Calculated properties

Task: estimate the transition-state theory on HSE06-D3(BJ)//r2SCAN+rVV10 result for the reaction SiH3Cl(g) → SiH3* + Cl* (dissociative adsorption) at the two atoms of the upper terrace's last dimer (bare Si and bare Si) on otherwise hydrogen-terminated Si(001) 2x1 surface with rebonded SB-type steps (surface supercell of 4.73 nm²) (remark: r2SCAN+rVV10 missed its lab check on barriers).
Answer: log10 of the rate constant of crossing the barrier in s⁻¹ (from the adsorbed state, 800 °C) 11.0 and log10 of the rate constant of crossing the barrier in s⁻¹ (from the adsorbed state, 1000 °C) 11.0